the gas-phase dissociative electron attachment e⁻ + GaCl(NEt2) → GaCl + NEt2⁻ was studied in CCSD(T)//ωB97X-D3(BJ) (remark: not checked against measurements), where its thermochemical onset at 0 K equals 0.17 eV. Within DD-r2SCAN, the Na_i–Hf_Si center in α-quartz silicon dioxide in P3221 (M_tot = 1 μ_B at q = 0, M_tot = 0 μ_B at q = -1) (remark: one charge is never the lowest (negative U); one vibration describes it poorly; such barriers missed their lab check, and real ones can be far lower) is found to have a classical activation energy for electron capture at charge 0, from the CC diagram of 0.04 eV, a Marcus barrier for electron capture in charge state 0 of 0.02 eV and a Marcus barrier for hole capture in charge state -1 of 1.79 eV. perovskite SrZrO3 with 2 La for Sr and 1 Sr vacancy in 8 formula units (lowest arrangement found, stress-free, space group Pm) was studied in r2SCAN+rVV10 (remark: not checked against measurements), where its calculated VBM–CBM gap equals 4.32 eV. Within r2SCAN+rVV10, (Ca, Hf)-codoped w-GaN with Ca on 8.33% and Hf on 8.33% of cation sites (uniform switching path through layered-hexagonal, (0001) film, ε_biax = 0%, one quasirandom Ga40Ca4Hf4N48 cell) (remark: this method missed its lab check; real films switch at far lower fields) is found to have an E_c,int from the path's maximum slope, forward direction of 35.3 MV/cm and a theoretical intrinsic coercivity from the steepest slope of the polarization-reversal path, backward of 34.2 MV/cm.